Task: estimate the MACE-MPA-0 (machine-learned potential) result for the (11-20) facet of hexagonal Hf₄AuGaN₂ [#187] (6.4-Å-thick slab).
Answer: surface energy per unit area 1.58 J/m2

Task: estimate the HSE06 result for the (10-10) facet of hexagonal La₃Pt₂CuIn₃ [#189] (20.0-Å-thick slab) (remark: doubtful: it includes the strain energy of another functional's geometry).
Answer: surface energy per unit area 1.17 J/m2

Task: estimate the r2SCAN result for the (1 0 1) facet of tetragonal Ti₃MoCu₂ [#123] (11.8-Å-thick slab).
Answer: surface energy per unit area 2.39 J/m2

Task: estimate the PBEsol result for the (0 0 1) facet of orthorhombic LaRhSi₂ [#63] (4.2-Å-thick slab).
Answer: surface energy per unit area 1.49 J/m2

Task: estimate the MACE-MPA-0 (machine-learned potential) result for the (0 0 1) facet of cubic NiAl₁₂ [#204] (3.7-Å-thick slab).
Answer: surface energy per unit area 0.96 J/m2

Q: What does HSE06 give for the (1 0 0) facet of tetragonal NbW₂Mo₄ [#107] (4.7-Å-thick slab) (remark: doubtful: it includes the strain energy of another functional's geometry)?
A: The surface energy per unit area is 3.95 J/m2.

Task: estimate the r²SCAN+D3(BJ)-ATM result for the (1 1 0) facet of monoclinic Ti₈C₃N₂ [#12] (5.1-Å-thick slab).
Answer: surface energy per unit area 2.77 J/m2

Task: estimate the PBEsol result for the (1 1 0) facet of tetragonal Fe₄Co₃Pd [#141] (8.1-Å-thick slab).
Answer: surface energy per unit area 2.28 J/m2

Task: estimate the HISS result for the (010) surface of InAl2B2As5 [Cm] (7.5 Å film) (remark: doubtful: it includes the strain energy of another functional's geometry).
Answer: surface energy per unit area 0.70 J/m2

Q: What does HISS give for the (0 1 0) facet of monoclinic KAuCdS₂ [#13] (10.7-Å-thick slab) (remark: doubtful: it includes the strain energy of another functional's geometry)?
A: The surface energy per unit area is 0.48 J/m2.

Task: estimate the r²SCAN+D3(BJ)-ATM result for the (0 0 1) facet of monoclinic BTO (BaTiO₃) [#12] (18.1-Å-thick slab).
Answer: surface energy per unit area 0.85 J/m2

Q: What does r2SCAN give for the (110) surface of Fe3Pt2Ni [P4/mmm] (3.7 Å film)?
A: The surface energy per unit area is 2.24 J/m2.

Task: estimate the r2SCAN result for the (1 1 1) facet of cubic VW [#227] (14.1-Å-thick slab).
Answer: surface energy per unit area 3.31 J/m2

Task: estimate the PET-OMat-S (machine-learned potential) result for the (010) surface of MgY2Te4 [C2/m] (10.6 Å film).
Answer: surface energy per unit area 0.44 J/m2

Task: estimate the HSE06 result for the (1 1 0) facet of Heusler MnCu₂In (6.5-Å-thick slab) (remark: doubtful: it includes the strain energy of another functional's geometry).
Answer: surface energy per unit area 1.09 J/m2

Q: What does PET-OMat-S (machine-learned potential) give for the (1 0 0) facet of monoclinic BaIrCu [#12] (21.2-Å-thick slab)?
A: The surface energy per unit area is 0.51 J/m2.

Q: What does MACE-MPA-0 (machine-learned potential) give for the (11-20) facet of trigonal MgYPt₂Si₂ [#164] (6.3-Å-thick slab)?
A: The surface energy per unit area is 1.28 J/m2.

Task: estimate the r2SCAN result for the (1 0 0) facet of monoclinic YInGaN₃ [#4] (10.6-Å-thick slab).
Answer: surface energy per unit area 1.64 J/m2

Q: What does r2SCAN give for the (0001) facet of hexagonal Ba₃RuN₃ [#176] (5.5-Å-thick slab)?
A: The surface energy per unit area is 0.53 J/m2.

Task: estimate the optB86b-vdW result for the (100) surface of La2NTe [P4/nmm] (9.4 Å film) (remark: doubtful: it includes the strain energy of another functional's geometry).
Answer: surface energy per unit area 0.84 J/m2

Task: estimate the HISS result for the (10-10) facet of hexagonal CoIn [#191] (10.4-Å-thick slab) (remark: doubtful: it includes the strain energy of another functional's geometry).
Answer: surface energy per unit area 0.96 J/m2

Task: estimate the r2SCAN result for the (100) surface of Ag2B2SSe3 [C2] (9.0 Å film).
Answer: surface energy per unit area 0.47 J/m2

Measurements on Au (Fm-3m) find a mean surface energy of 1.4 J/m² (solid-vapor).
Task: estimate the r2SCAN result for the (3 1 1) facet of cubic gold (Au) [#229] (12.2-Å-thick slab).
Answer: surface energy per unit area 0.86 J/m2

When the (001) surface of NaCl (Fm-3m) is measured, the surface energy is 0.3 J/m² ((001) face, extrapolated to 0 K, cleavage or contact angle).
Task: estimate the PBEsol result for the (0 0 1) facet of rock-salt sodium chloride (14.0-Å-thick slab).
Answer: surface energy per unit area 0.17 J/m2

Q: What does r2SCAN give for the (0 1 0) facet of monoclinic ordered Sr₀.₅Ca₀.₅O₂ [#12] (9.5-Å-thick slab)?
A: The surface energy per unit area is 0.69 J/m2.

Task: estimate the vdW-DF3-opt1 result for the (0 1 0) facet of orthorhombic Y₂Rh₂In [#71] (8.7-Å-thick slab) (remark: doubtful: it includes the strain energy of another functional's geometry).
Answer: surface energy per unit area 1.66 J/m2

Task: estimate the r²SCAN+rVV10 result for the (1 0 0) facet of tetragonal Sc₄SiPS₂ [#119] (10.5-Å-thick slab) (remark: doubtful: it includes the strain energy of another functional's geometry).
Answer: surface energy per unit area 0.94 J/m2

Task: estimate the HSE06 result for the (11-20) facet of hexagonal NbCrGaC [#186] (6.0-Å-thick slab) (remark: doubtful: it includes the strain energy of another functional's geometry).
Answer: surface energy per unit area 2.50 J/m2

Task: estimate the HSEsol+SOC result for the (0 0 1) facet of tetragonal mercury sulfide (HgS) [#136] (12.5-Å-thick slab) (remark: doubtful: it includes the strain energy of another functional's geometry).
Answer: surface energy per unit area 0.30 J/m2

Task: estimate the PBEsol result for the (1 1 0) facet of tetragonal Zr₄CoGa [#124] (9.2-Å-thick slab).
Answer: surface energy per unit area 1.88 J/m2

Q: What does HSE06 give for the (11-20) facet of trigonal PbCd₂STe₂ [#156] (7.0-Å-thick slab)?
A: The surface energy per unit area is 0.20 J/m2.

Q: What does HSE06 give for the (1 1 0) facet of cubic TaNi₂Al [#225] (8.4-Å-thick slab) (remark: doubtful: it includes the strain energy of another functional's geometry)?
A: The surface energy per unit area is 2.23 J/m2.